crystal & case & theory & remark & result \\
\hline
O-site vacancy in 5:1 Ga:Zn amorphous oxide (cation atomic ratio) & structure 6, 174 atoms per cell, E$_F$ = E$_C$, μ = ½E(O$_2$) & HISS & a learned potential made the glass; not checked against measurements & formation plus migration energy for long-range diffusion, from the lowest-energy site, charge state +2 6.55 eV \\
vacant O site in amorphous In–Ga–Zn oxide (In:Ga:Zn = 5:1:6) & structure 5, 162 atoms per cell, E$_F$ = E$_C$, μ = ½E(O$_2$) & r2SCAN & a learned potential made the glass; not checked against measurements & formation plus migration energy for long-range diffusion, from the lowest-energy site, charge state +2 2.91 eV \\
O vacancy in low-density a-InGaZnO$_4$ (density 5.24 g/cm³) & mean over samples, E$_F$ = E$_c$, versus ½O$_2$ & HISS & a learned potential made the glass; not checked against measurements & formation plus migration energy for long-range diffusion, from the lowest-energy site, charge state +2 5.10 eV \\
O-site vacancy in 1:1 In:Zn amorphous oxide (cation atomic ratio) & structure 4, 162 atoms per cell, E$_F$ = E$_C$, μ = ½E(O$_2$) & HSE06 (relaxed in HSE06) & a learned potential made the glass; not checked against measurements; the highest saddle's energy is only estimated & formation plus migration energy for long-range diffusion, from the lowest-energy site, charge state +2 2.80 eV \\
an O vacancy in amorphous Ga-Zn oxide (Ga:Zn = 1:1) & 162-atom sample no. 4, Fermi level at the conduction band minimum, against ½O2 & HSE06 (relaxed in HSE06) & a learned potential made the glass; not checked against measurements; corrected for the glass's own relaxation & formation plus migration energy for long-range diffusion, from the lowest-energy site, charge state +2 5.02 eV \\
O-site vacancy in 1:5 In:Zn amorphous oxide (cation atomic ratio) & structure 3, 150 atoms per cell, E$_F$ = E$_C$, μ = ½E(O$_2$) & r2SCAN & a learned potential made the glass; not checked against measurements; corrected for the glass's own relaxation; a lower path may be missing & formation plus migration energy for long-range diffusion, from the lowest-energy site, charge state +2 2.91 eV \\
O-site vacancy in 1:5 In:Ga amorphous oxide (cation atomic ratio) & structure 3, 180 atoms per cell, E$_F$ = E$_C$, μ = ½E(O$_2$) & HSE06 (relaxed in HSE06) & a learned potential made the glass; not checked against measurements; corrected for the glass's own relaxation & formation plus migration energy for long-range diffusion, from the lowest-energy site, charge state +2 4.49 eV \\
interstitial H in a non-crystalline In-Ga-Zn mixed oxide (In:Ga:Zn = 2:1:3 by moles of metal) & mean over samples, E$_F$ = E$_c$, versus ½H$_2$ & r2SCAN & a learned potential made the glass; the activation energy is too high, to judge by measurements & formation plus migration energy for long-range diffusion, from the lowest-energy site, charge state +1 -0.07 eV \\
O-site vacancy in 2:1 In:Zn amorphous oxide (cation atomic ratio) & structure 4, 168 atoms per cell, E$_F$ = E$_C$, μ = ½E(O$_2$) & HISS & a learned potential made the glass; not checked against measurements & formation plus migration energy for long-range diffusion, from the lowest-energy site, charge state +2 3.44 eV \\
interstitial H in a non-crystalline In-Ga-Zn mixed oxide (In:Ga:Zn = 1:1:2 by moles of metal) & structure 5, 162 atoms per cell, E$_F$ = E$_C$, μ = ½E(H$_2$) & HSE06 (relaxed in HSE06) & a learned potential made the glass; the activation energy is too high, to judge by measurements & formation plus migration energy for long-range diffusion, from the lowest-energy site, charge state +1 0.29 eV \\
interstitial H in amorphous In-Ga-Zn oxide (In:Ga:Zn = 1:4:1) & 174-atom sample no. 1, Fermi level at the conduction band minimum, against ½H2 & HSE06 & a learned potential made the glass; the activation energy is too high, to judge by measurements & formation plus migration energy for long-range diffusion, from the lowest-energy site, charge state +1 0.70 eV \\
vacant O site in amorphous In–Ga–Zn oxide (In:Ga:Zn = 4:2:3) & structure 4, 168 atoms per cell, E$_F$ = E$_C$, μ = ½E(O$_2$) & DD-PBE0 & a learned potential made the glass; not checked against measurements & formation plus migration energy for long-range diffusion, from the lowest-energy site, charge state +2 3.99 eV \\